Computed values

| Formula | Space group | System | Functional | Hole conductivity effective mass (directional harmonic mean) [m₀] |
|---|---|---|---|---|
| KNaH2Te2 | Pm, no. 6 | [010] axis strained uniaxially by +1.2% | PBE+D3 | 0.648 |
| PbSnI6 | - | free-standing 2D crystal, +2.4% equibiaxial in-plane strain | GLLB-SC | 1.562 |